At the r2SCAN level, Al4P3As in P3m1 shows a hole conductivity effective mass (directional harmonic mean) of 0.395 mₑ.